Formula	Symmetry	Method	Centre of gravity of the occupied As 4s states with respect to the Fermi energy [eV]	As 4p electron count per atom (filled states)	Centre of gravity of the occupied As 4p states with respect to the Fermi energy [eV]	S 3p electron count per atom (filled states)	Centre of gravity of the occupied S 3p states with respect to the Fermi energy [eV]
Y₄GeAs₂S	P2/m, No. 10	r²SCAN	-10.62	4.0	-2.52	4.8	-4.42